tetragonal Rh<sub>2</sub>CaSi<sub>2</sub> [I4/mmm, tetragonal], substitutional aluminum on the silicon site (AlSi), 1/10 substitution by GGA-PBEsol => substitutional energy 0.69 eV
Ge3Si2C [P3m1] by GGA-PBEsol => formation energy per atom 0.39 eV per atom
paraelectric antimony sulphoiodide, neutral missing iodine atom (VI), calculated in a cell of 24 atoms by r²SCAN+D3(BJ) => calculated largest energy gap near the Fermi level 1.075 eV, calculated E<sub>gap</sub> (HOMO-LUMO) 0.000 eV [experiment: undoped SbSI (paraelectric, Pnma): optical gap = 1.95 eV (300 K, optical absorption edge)]
orthorhombic ordered Ni<sub>5</sub>Al<sub>0.5</sub>In<sub>2.5</sub> [Immm, orthorhombic] by MACE-MPA-0 (machine-learned potential) => B<sub>0</sub> 131 GPa
tetragonal Zn<sub>2</sub>Pd<sub>2</sub>Ca [P4/mbm, tetragonal], substitutional silver on the palladium site (AgPd), 1/12 substitution by vdW-DF-cx (remark: doubtful: it includes the strain energy of another functional's geometry) => substitutional energy 1.20 eV
tetragonal BiSc<sub>2</sub>La<sub>2</sub>Sb [I4mm, tetragonal] by SG4 => electronic density of states near the Fermi level (within about 0.4 eV) 1.373 states/eV per atom
monoclinic Sn<sub>4</sub>TaS<sub>5</sub>Se<sub>5</sub> [Cm, monoclinic], nanosheet, 1-layer-thick film by rVV10 => formation energy per atom -0.39 eV per atom
trigonal Al<sub>2</sub>Ga<sub>2</sub>P<sub>3</sub>Sb [P3m1, trigonal] by PET-OMat-S (machine-learned potential) => B<sub>0</sub> 67 GPa